Task: estimate the hybrid DFT (HSE06) result for V_P near the interface of pseudomorphic In₀.₅Ga₀.₅P on GaAs(001) (distance into In₀.₅Ga₀.₅P from interface 1: 6.3 Å, first coordination shell of 2 Ga and 2 In) (remark: one site in one model; a metastable level; this method missed its lab check).
Answer: 0/-1 trap level above the In₀.₅Ga₀.₅P valence band edge 1.19 eV and E_CBM(In₀.₅Ga₀.₅P) − ε(0/-1) 0.57 eV